Simulation summary

Within HSE06 hybrid DFT, the Se(As) defect in luzonite Ga0.75Al0.25As in P-43m, #215 (an ordered alloy, with the pure elements as reservoirs) (remark: not checked against measurements) is found to have a defect formation energy E^f for a mid-gap Fermi level of -0.19 eV, a stable charge state q at midgap EF of 1 e and a formation energy E_f of the defect with charge +1 for a Fermi level at the top of the valence band of -1.02 eV.
Within r2SCAN+rVV10, a gain peak (mostly the O-H stretch of OH bonded to two Zn) in the infrared difference spectrum (after less before, reacting groups only, field normal to the surface, 20 cm-1 line width) of the step O-H* + O-SiH2(NEt2)* → (O)2SiH2* + HNEt2 (earlier: SiH2(NEt2)2 binds at O-H and loses NEt2 as HNEt2) on a-InGaZnO4 surface at a coverage of 6.9 OH/nm² (1.2 nm² cell) (remark: such values missed their lab check in r2SCAN+rVV10; one small patch, and a learned potential made the glass; the product may have lower forms) is found to have a harmonic wavenumber of 3769 1/cm.
gaseous V(OH)(OEt)3 (name: triethoxo(hydroxo)vanadium) was studied in B2GP-PLYP-D3(BJ)//ωB97X-D3(BJ) (remark: not checked against measurements), where its vertical IP equals 6.78 eV, its IE_ad equals 6.22 eV, its E(neutral) − E(anion) with both at the neutral equilibrium geometry equals 0.18 eV, its AEA equals 1.15 eV and its anion vertical detachment energy equals 1.78 eV.
La(Hf)–Va(O) in HfSiO4 in I4_1/amd, #141 (in its lowest form at each charge) was studied in HSE06 hybrid DFT (remark: not checked against measurements), where its minimum eigenvalue of the elastic dipole tensor P(q = +1), electron chemical potential at the VBM (positive for a defect that expands the host) equals 16.9 eV, its elastic dipole P_mid (intermediate eigenvalue, positive for outward expansion of the crystal), charge +1, EF = VBM equals 17.4 eV and its maximum eigenvalue of the elastic dipole tensor Pij for q = +1 and EF = E_VBM (positive = expansive) equals 29.9 eV.
An ordered monolayer of the phosphonic acid C12H24F3O3P (R-PO(OH)2 → RPO3H* + ½ H2, R = 12,12,12-trifluorododecyl) on bare Ag(111) (3.47 molecules per nm², 1 per cell) was studied in optB88-vdW on rev-vdW-DF2 geometries (remark: this kind of calculation missed its lab check; such changes were mostly too negative; noisy by about 0.05 eV), where its Φ_coated − Φ_uncoated equals 0.69 eV.
Within r2SCAN+rVV10, bare Mo(211) following bromine adsorption, 1.0 × 10¹⁴ cm⁻² Br added (0.97 nm² cell) (remark: r2SCAN+rVV10's magnetism here may be an artefact) is found to have a Q_Bader (mean) of added Br bound to 2 Mo of -0.57 e and an average Br-Mo distance for added Br with 2 bonded Mo neighbors of 2.603 angstrom.
bond scission in SiH3Cl* yielding SiH3* + Cl* on Si-terminated HfSi(210) (axes chosen so that b < c < a) was studied in RPBE//rev-vdW-DF2 (remark: it probably has a faster way to split), where its energy barrier for the surface reaction from the adsorbed initial state equals 0.03 eV and its transition-state level on the energy profile, with the gas-phase reactant as zero equals -0.65 eV.
the reaction CH3C(O)CHCCCH* + O* → CH2C(O)CHCCCH* + OH* on Rh(100) was studied in rev-vdW-DF2 (remark: not checked against measurements), where its energy change of the surface reaction, each species adsorbed on its own equals -0.21 eV.
Within DD-r2SCAN, B(Ga)–Mn(Ga) in wurtzite GaN in P6_3mc, #186 (in its lowest form at each charge) (remark: not checked against measurements) is found to have a minimum eigenvalue of the elastic dipole tensor P(q = +1), electron chemical potential at the VBM (positive for a defect that expands the host) of -21.9 eV, an elastic dipole P_mid (intermediate eigenvalue, positive for outward expansion of the crystal), charge +1, EF = VBM of -18.5 eV and a maximum eigenvalue of the elastic dipole tensor Pij for q = +1 and EF = E_VBM (positive = expansive) of -11.1 eV.
Within RPBE + harmonic transition-state theory on rescaled r2SCAN geometries and vibrations, an additional C atom in a-TiN (mean over cells, no tunneling) (remark: not checked against measurements; a site's energy may be too low, if the glass itself settled; a most stable site has a host atom moved to another place, and a lower one may have been missed; leaves out a cell with no converged saddle; for H in metallic glasses such barriers are mostly above the measured ones; a learned potential made the glass; may be off by several orders of magnitude) is found to have a log10 diffusivity (m²/s, 25 °C) of -62.9, a log10 diffusivity (m²/s, 100 °C) of -51.6 and a log10 diffusivity (m²/s, 400 °C) of -31.6.
Within r2SCAN-D4/SMD//B3LYP-D4, H2O + Hf(OH)3(NHHf(OH)3) → Hf(OH)3(NH2) + Hf(OH)4 (in water) (undissociated molecules at 1 mol/L in pure water, no explicit solvent) (remark: checked against only a few measurements) is found to have a ΔG_rxn at 25 °C of -63.0 kJ/mol.
Within r2SCAN+rVV10, a surface Hf atom (bonded to 6 O, and to N of the adsorbate; 1.8 Å below the adsorbate-free surface's top heavy atom) beside the adsorbed product of the step O-H* + Ta(NMe2)5 → O-Ta(NMe2)4* + HNMe2 on hydroxylated m-HfO2(-111) with 2.3 terminal OH, 2.3 bridging OH and 2.3 H2O per nm² (coverage 0.76 per nm²) (remark: the product may have lower forms) is found to have a shortest Hf–O bond length of 2.01 angstrom, a length of the longest hafnium–oxygen bond of 2.49 angstrom and a length of the Hf-N bond to the adsorbed species of 2.36 angstrom.
Within r2SCAN molecular dynamics, one impact of a neutral 50 eV Ar atom on single WSe2 sheet (incident along the normal, aimed at a point 0.1 Å from the middle of the widest gap between the top atoms, on a line that passes 1.81 Å from Se at the top and 1.94 Å from Se at the top, slab at 0 K, depths below the host's highest atom, negative above it) (remark: one trajectory, not a mean) is found to have an increase in potential energy at t = 0.8 fs of -0.02 eV, an increase in potential energy at t = 5 fs of 0.11 eV, an increase in potential energy at t = 9.2 fs of 0.93 eV, an increase in potential energy at t = 13.5 fs of 4.05 eV, an increase in potential energy at t = 18 fs of 11.33 eV and an increase in potential energy at t = 19.9 fs of 14.94 eV.
Within PBE0-D3(BJ)/SMD//B3LYP-D4, the aqueous cleavage of the Sn-O bond of Sn(OH)3-OSn(OH)2CH3 (a cluster model of a tin-oxo resist) by HF with H3O⁺ (3 further explicit waters, etchant at 1 mol/L, its parts already together, a path on which the metal first binds the new group) (remark: this method missed its lab check; the metal has fewer neighbors than in many solids, so may react far more easily than its film; the metal may hold too few waters; ωB97M-V's barriers on metals are below measured ones; forms with a further bridge, which can be much lower, were left out) is found to have a ΔG‡(25 °C, largest rise from reactants or any earlier minimum) of 37.6 kJ/mol and a log10 of the reaction rate per bond in 1/s from the Eyring equation at 25 °C with the preassociated etchant complex at 1 M of 6.2.
Within RPBE, zirconium diffusion along the Σ5 (210)[001] symmetric tilt grain boundary in fcc aluminum (remark: the same calculation in r2SCAN missed its lab check) is found to have a segregation energy, E_seg, with respect to the most stable bulk site in Al (negative for attraction) of -0.33 eV.
Within RPBE on r2SCAN geometries, vacancy-assisted diffusion of substitutional Pt on N sites in TiTaN2 in I4_1/amd, #141 (an ordered alloy) (remark: not checked against measurements; activation energies built on it missed their lab check) is found to have a diffusion barrier along [010] of 2.55 eV, an upper bound on the barrier to 3D long-range migration, Em of 2.63 eV and a peak energy of the highest impurity–vacancy exchange step, measured from the most strongly bound impurity–vacancy pair of 1.84 eV.
Within ωB97M-V//r2SCAN+rVV10, the etch reaction PbF2(s) + PMe3(g) → PbF2(PMe3)(g) of bulk PbF2 in Fm-3m (remark: only r2SCAN+rVV10 has a lab check's verdict) is found to have a total reaction energy per atom removed of 1.61 eV.
Within DFT (PBEsol), bromine atoms randomly occupying tantalum lattice sites in Ta in Im-3m, #229 (6.0 per 100 lattice sites) is found to have a typical Br–Br NN distance of 3.77 angstrom, a typical nearest-neighbor distance from Br to Ta of 2.64 angstrom and a typical Ta–Ta NN distance of 2.78 angstrom.
Within rev-vdW-DF2, B-site antimony with a neighboring hydrogen adatom in a substrate-free single layer of h-BN (remark: such values missed their lab check) is found to have a (+1/0) charge transition level above the VBM of 0.85 eV, a (+1/0) transition level referenced to vacuum of -5.12 eV, a (0/-1) charge transition level above the VBM of 3.53 eV and a (0/-1) transition level referenced to vacuum of -2.44 eV.
CoAl in Pm-3m, #221 (in uniaxial strain normal to (100), lateral lattice held) was studied in r2SCAN meta-GGA (remark: run without spin, though a magnetic state lies lower at the highest stress), where its interatomic distance for the most elongated Co–Co neighbor pair under 0% tensile strain equals 2.820 angstrom, its interatomic distance for the most elongated Co–Co neighbor pair under 1.2% tensile strain equals 2.854 angstrom, its interatomic distance for the most elongated Co–Co neighbor pair under 3% tensile strain equals 2.904 angstrom, its interatomic distance for the most elongated Co–Co neighbor pair under 6% tensile strain equals 2.989 angstrom, its interatomic distance for the most elongated Co–Co neighbor pair under 9% tensile strain equals 3.074 angstrom and its interatomic distance for the most elongated Co–Co neighbor pair under 12% tensile strain equals 3.158 angstrom.
Within HSE06 hybrid DFT, Sr on Si's site in Si2CN4 in Aea2 (remark: a charge may not be stable; the host's gap may be too narrow) is found to have a (0/-1) charge transition level above the VBM of 1.14 eV and a (0/-1) charge transition level below the CBM of 4.64 eV.
Within ωB97X-D3(BJ), the gas-phase abstraction Rh(MeCp)(chd) + NH2 → Rh(cyclo[C(CH2)CHCHCHCH])(chd) + NH3 (chd: 1,3-cyclohexadiene) is found to have a distance between the C and H atoms of the reacting bond in the first reactant of 1.10 angstrom, a MBO of the reacting C–H bond in reactant 1 of 0.96, a Hirshfeld stockholder charge of the first reactant's rhodium atom of 0.33 e and a reaction-centre C charge in the first reactant by Hirshfeld partitioning of -0.11 e.
The etch step (*Si)2SnCl2 + Cl(g) → (*Si)SnCl3 + *Si• (Cl• breaking the Sn-Si back bond, from the Sn side; once the site has reacted with 1 Cl2; Sn in place of the reacting Si atom) on Si(100)-(2×1), with one Cl on each dimer atom (1.18 nm² cell) was studied in r2SCAN+rVV10 (remark: not checked against measurements; includes the strain of a crowded layer; without the halogen atom's spin-orbit coupling), where its adsorption energy before reaction (negative if bound) equals -0.48 eV and its ΔE from the separated reactants to the product equals -1.82 eV.
An ordered monolayer of the phosphonic acid C10H6F17O3P (R-PO(OH)2 → RPO3H* + ½ H2, R = 1H,1H,2H,2H-perfluorodecyl) on bare (110)-oriented RuAl surface (2.28 molecules per nm², 2 per cell) was studied in r2SCAN+rVV10 on rev-vdW-DF2 geometries (remark: this kind of calculation missed its lab check; r2SCAN+rVV10's magnetism here may be an artefact; such changes were mostly too negative), where its Φ_coated − Φ_uncoated equals -1.42 eV.